DFT results

Task: estimate the r2SCAN+SOC result for the (11-20) Ta3W2Mo surface (space group P3m1, #156) (thickness t = 4.6 Å).
Answer: work function 4.7 eV

Task: estimate the GGA-PBEsol result for a (100) film of Zr2Nb (with a thickness of about 8 Å).
Answer: work function 3.4 eV

Q: What does GGA-PBEsol give for the (001) Pt3Sn2 surface (space group Pnma, #62) (thickness t = 8.8 Å)?
A: The work function is 4.9 eV.

Task: estimate the HSE result for the (010) MgZrNi2 surface (space group Amm2, #38) (thickness t = 5.0 Å).
Answer: work function 3.8 eV

Q: What does HSEsol+SOC give for the (110) surface of Sr2HgGe (space group Fm-3m) (13.6 Å film) (remark: doubtful)?
A: The work function is 3.0 eV.

Q: What does TM give for a (001) film of TaPd2 (thickness ~12 Å, Ag replacing the outermost Pd atoms)?
A: The work function is 4.5 eV.

Q: What does r²SCAN give for the (110) Pd4Cu5 surface (space group I4/mmm, #139) (thickness t = 17.0 Å)?
A: The work function is 4.8 eV.

Task: estimate the rVV10 result for a sheet of Ag2TcI6 (space group R-3, #148) (1-layer).
Answer: work function 5.5 eV

Q: What does r2SCAN+D3(BJ) give for the (11-20) KIrS2 surface (space group R-3m, #166) (thickness t = 5.6 Å)?
A: The work function is 3.5 eV.

Q: What does r²SCAN give for the (101) surface of InGa2Sn (space group P4/nmm) (8.2 Å film)?
A: The work function is 4.0 eV.

Q: What does HISS give for the (010) ScZr5N6 surface (space group C2/m, #12) (thickness t = 14.5 Å)?
A: The work function is 2.4 eV.

Task: estimate the AM05 result for the (101) Ta2Ru3Al surface (space group P4/mmm, #123) (thickness t = 8.8 Å).
Answer: work function 3.3 eV